Ge4P3 [R-3m] was studied in r²SCAN+rVV10, where its hyperbolic spectral bandwidth Δ(ħω) equals 0.00 eV and its mean interband ε″ (800–2500 nm) equals 45. Within r²SCAN, Mg₂Au₄Al₃ [Cmce] is found to have a hyperbolic spectral bandwidth Δ(ħω) of 0.00 eV and a mean interband ε″ (800–2500 nm) of 52. CoNiZn2 [Cmmm] was studied in r²SCAN, where its hyperbolic spectral bandwidth Δ(ħω) equals 0.00 eV and its mean interband ε″ (800–2500 nm) equals 31. Sr₃Pt₂Zn₃ [Cmcm] was studied in r²SCAN, where its hyperbolic spectral bandwidth Δ(ħω) equals 0.00 eV and its mean interband ε″ (800–2500 nm) equals 33. YAuSi [P-6m2] was studied in r²SCAN, where its hyperbolic spectral bandwidth Δ(ħω) equals 0.00 eV and its mean interband ε″ (800–2500 nm) equals 20. Within r²SCAN, Ca₂MgIr₄Sn₃ [P-4m2] is found to have a hyperbolic spectral bandwidth Δ(ħω) of 0.00 eV and a mean interband ε″ (800–2500 nm) of 35. Within r²SCAN, La₂AgGa [P4/mmm] is found to have a hyperbolic spectral bandwidth Δ(ħω) of 0.00 eV and a mean interband ε″ (800–2500 nm) of 39. Zn₂GaAl₅ [Cmcm] was studied in r²SCAN, where its hyperbolic spectral bandwidth Δ(ħω) equals 0.00 eV and its mean interband ε″ (800–2500 nm) equals 88. Ag₂Ta₃TeS₆ [Amm2] was studied in r²SCAN, where its hyperbolic spectral bandwidth Δ(ħω) equals 0.13 eV and its mean interband ε″ (800–2500 nm) equals 1.9. Within r²SCAN, ZnGaAl [Amm2] is found to have a hyperbolic spectral bandwidth Δ(ħω) of 0.00 eV and a mean interband ε″ (800–2500 nm) of 61. Within r²SCAN, V₈Cr₂Co [C2/m] is found to have a hyperbolic spectral bandwidth Δ(ħω) of 0.00 eV and a mean interband ε″ (800–2500 nm) of 64. Ni₂Bi₃Te [C2/m] was studied in r²SCAN, where its hyperbolic spectral bandwidth Δ(ħω) equals 0.00 eV and its mean interband ε″ (800–2500 nm) equals 45. Sr2NiIr3Ga4 [P-4m2] was studied in r²SCAN, where its hyperbolic spectral bandwidth Δ(ħω) equals 0.00 eV and its mean interband ε″ (800–2500 nm) equals 42. Within r²SCAN, Cu₃ZnGe [P-1] is found to have a hyperbolic spectral bandwidth Δ(ħω) of 0.00 eV and a mean interband ε″ (800–2500 nm) of 61. Within r²SCAN, YRh3Ge2 [Imma] is found to have a hyperbolic spectral bandwidth Δ(ħω) of 0.00 eV and a mean interband ε″ (800–2500 nm) of 41. Within r²SCAN, LaMg₆Ag [R-3m] is found to have a hyperbolic spectral bandwidth Δ(ħω) of 0.00 eV and a mean interband ε″ (800–2500 nm) of 44. Sc₆PdCu₅ [Cmmm] was studied in r²SCAN, where its hyperbolic spectral bandwidth Δ(ħω) equals 0.00 eV and its mean interband ε″ (800–2500 nm) equals 21. Mg₃Ag₄In₂ [P-3m1] was studied in r²SCAN, where its hyperbolic spectral bandwidth Δ(ħω) equals 0.00 eV and its mean interband ε″ (800–2500 nm) equals 24. Ba₃Pt₂Ga₂ [Immm] was studied in r²SCAN, where its hyperbolic spectral bandwidth Δ(ħω) equals 0.00 eV and its mean interband ε″ (800–2500 nm) equals 24. Ca₂MgZn₂ [Cmmm] was studied in r²SCAN, where its hyperbolic spectral bandwidth Δ(ħω) equals 0.00 eV and its mean interband ε″ (800–2500 nm) equals 35. Within r²SCAN, Sc₃Ga₂Al₄ [C2/m] is found to have a hyperbolic spectral bandwidth Δ(ħω) of 0.00 eV and a mean interband ε″ (800–2500 nm) of 28. Within r²SCAN, Sr₂MgNi₃Ge₄ [P-4m2] is found to have a hyperbolic spectral bandwidth Δ(ħω) of 0.00 eV and a mean interband ε″ (800–2500 nm) of 30. Within r²SCAN, Ca₂Cu₅Zn₅ [Pmmm] is found to have a hyperbolic spectral bandwidth Δ(ħω) of 0.00 eV and a mean interband ε″ (800–2500 nm) of 35. Within r²SCAN+U, MnAl₂AsO₈ [Cmmm] is found to have a hyperbolic spectral bandwidth Δ(ħω) of 0.00 eV and a mean interband ε″ (800–2500 nm) of 2.5.